DFT results

With vdW-DF3-opt2, we obtain for Al3Se2Te2 [C2/m] ((100) biaxial strain, ε = -0.75%) a mean density of states in a window of roughly ±0.2 eV centred on EF of 0.221 states/eV per atom. Calculations on C5Nb2Ta2 [Cm] ((001) biaxial strain, ε = +2.4%) with DFT-PBEsol yield a mean density of states in a window of roughly ±0.2 eV centred on EF of 0.415 states/eV per atom, an energy difference ΔE with respect to the unstrained lattice of 21.52 meV per atom and a mean in-plane stress (negative in compression) of 12.17 GPa. With WC, we obtain for Cu3Pt4 [R3] ([1-100] axis strained uniaxially by -1%) a mean density of states in a window of roughly ±0.2 eV centred on EF of 0.815 states/eV per atom. Calculations on Sb3Sn [Pmm2] with revTPSS (remark: doubtful: it relaxed to a cell whose proportions differ from the given one's by over 8%) yield a mean density of states in a window of roughly ±0.2 eV centred on EF of 0.486 states/eV per atom, a mean Fermi speed of 6.924 10⁵ m/s and a ΔE (vs. R-3m phase) of 13.13 meV per atom. With hybrid DFT (HSE06), we obtain for TiMoNi2Al4 [Pmm2] a mean density of states in a window of roughly ±0.2 eV centred on EF of 0.399 states/eV per atom. With OFR2, we obtain for NiAuAgSn2 [P3m1] (on the lattice of PdAuAgSn2) a mean density of states in a window of roughly ±0.2 eV centred on EF of 0.339 states/eV per atom. Calculations on Fe6GaIn [P4/mmm] with rMS-RPBEl yield a mean density of states in a window of roughly ±0.2 eV centred on EF of 0.435 states/eV per atom, a DOS spin polarization near EF of -52.55 % and a maximum site-projected spin moment of 2.515 μB. With DFT (r2SCAN), we obtain for Cr2Ru [Fd-3m] (at 1.5 GPa) a mean density of states in a window of roughly ±0.2 eV centred on EF of 0.745 states/eV per atom. Calculations on Co2Mo3Pt3 [Pmm2] (+1.5% [001]/[100] shear strain) with BLYP yield a mean density of states in a window of roughly ±0.2 eV centred on EF of 0.998 states/eV per atom, a DOS spin polarization near EF of -20.11 % and a maximum site-projected spin moment of 1.353 μB. Calculations on FeNb6Sb2 [P-62m] with hybrid DFT (HSE06) yield a mean density of states in a window of roughly ±0.2 eV centred on EF of 0.508 states/eV per atom, a G_VRH of 74.17 GPa, an isotropic Young's modulus in the Voigt–Reuss–Hill (VRH) scheme of 196.6 GPa, a stiffness matrix element C11 of 307.1 GPa, a stiffness matrix element C12 of 151.9 GPa and a stiffness matrix element C13 of 127.4 GPa. With SCAN+rVV10, we obtain for HfMo2N5Ti2 [R3m] a mean density of states in a window of roughly ±0.2 eV centred on EF of 0.498 states/eV per atom. Calculations on UV2 [Fd-3m] ([001] axis strained uniaxially by +1.5%) with PBEsol+SOC yield a mean density of states in a window of roughly ±0.2 eV centred on EF of 1.911 states/eV per atom, an energy difference ΔE with respect to the unstrained lattice of 1.898 meV per atom and a uniaxial tensile stress (negative in compression) of 2.503 GPa. With DFT (r2SCAN), we obtain for USbTe [P4/nmm] a mean density of states in a window of roughly ±0.2 eV centred on EF of 0.803 states/eV per atom, a DOS spin polarization near EF of 80.60 %, a G_VRH of 40.84 GPa, an isotropic Young's modulus in the Voigt–Reuss–Hill (VRH) scheme of 100.7 GPa, a stiffness matrix element C11 of 110.7 GPa and a stiffness matrix element C12 of 55.89 GPa. With hybrid DFT (HSE06), we obtain for cubic BaFeO3 [Pm-3m] ([001] axis strained uniaxially by +2.4%) a mean density of states in a window of roughly ±0.2 eV centred on EF of 0.075 states/eV per atom, a DOS spin polarization near EF of 99.95 % and a maximum site-projected spin moment of 3.758 μB. Calculations on Al3BiTe2 [I4/mmm] (in the In3BiTe2 lattice) with DFT-PBEsol yield a mean density of states in a window of roughly ±0.2 eV centred on EF of 0.408 states/eV per atom. With BLYP, we obtain for Cu3Tl2SeS [R3m] a mean density of states in a window of roughly ±0.2 eV centred on EF of 0.242 states/eV per atom.